[HSE06-D3(BJ) on r2SCAN+rVV10 geometries] bilayer of GaSe-type Ga2SSe (Se-Ga-Ga-S from the bottom) on ZrS2 midway between AbC AccA and AbC BaaB stacking, bottom-up stacking notation, uppercase anions, strained into a commensurate 1×1 cell (remark: not checked against measurements): electrostatic potential step Δφ across the slab (vacuum above minus below) = -184.6 mV
[rev-vdW-DF2] PtSSe-on-SnS2 bilayer with the PtSSe layer ordered S-Pt-Se upward, in the intermediate stacking midway between AbC AcB and AbC BaC, bottom-up stacking notation, uppercase anions, strained into a commensurate 1×1 cell (remark: not checked against measurements): electrostatic potential step Δφ across the slab (vacuum above minus below) = 613.3 mV
[optB86b-vdW] bilayer of GaSe-type Ga2SSe (Se-Ga-Ga-S from the bottom) on GaSe midway between AbbA BccB and AbbA CaaC stacking, bottom-up stacking notation, uppercase anions, strained into a commensurate 1×1 cell (remark: not checked against measurements): electrostatic potential step Δφ across the slab (vacuum above minus below) = -264.3 mV
[optB86b-vdW] bilayer of GaSe-type GaInS2 (S-In-Ga-S from the bottom) on GaSe in AbbA CaaC stacking, bottom-up stacking notation, uppercase anions, strained into a commensurate 1×1 cell (remark: not checked against measurements): electrostatic potential step Δφ across the slab (vacuum above minus below) = 257.3 mV, interlayer shear phonon frequency with the layers treated as rigid = 14.4 1/cm, layer-breathing mode (LBM) frequency for rigid layers = 26.9 1/cm